Computed values

Formula & Case & Method & Remark & Result \\
\hline
thermal-mode ALD of CoSi$_{2}$, step 1 Co$_{2}$(CO)$_{8}$, step 2 SiH$_{2}$Cl$_{2}$, on the Si-terminated CoSi$_{2}$(111) growth surface & doses: 10 Pa for 2 s then 100 Pa for 10 s, with 5 s purges & a mean-field microkinetic model on optB88-vdW//rev-vdW-DF2 (worse than guessing on published processes) & this model missed its lab check; growth from the precursor alone may be false; the model has no sink for the precursor's carbon, so any that stays limits growth; some by-products' volatility is assumed; self-limited growth, with solid SiC favoured & net Co growth per cycle (300 °C) 0.56 atoms/nm²; net Si growth per cycle (300 °C) 1.1 atoms/nm² \\
thermal ALD of CoSi on Co/Si-terminated CoSi(100) from Co(iPr-dad)2, then SiHCl3, then H2 & doses: 10 Pa for 2 s then 100 Pa for 10 s then 100 Pa for 10 s, with 5 s purges, iPr-dad: 1,4-diisopropyl-1,4-diazabutadiene & a mean-field microkinetic model on r2SCAN+rVV10//rev-vdW-DF2 (worse than guessing on published processes) & this model missed its lab check; growth from the precursor alone may be false; the model has no sink for the precursor's carbon, so any that stays limits growth; some by-products' volatility is assumed; the slab's lower magnetic state isn't used; self-limited growth & net Co growth per cycle (300 °C) 1.2 atoms/nm²; net Si growth per cycle (300 °C) 1.2 atoms/nm²; net Co growth per cycle (400 °C) 1.2 atoms/nm²; net Si growth per cycle (400 °C) 1.2 atoms/nm² \\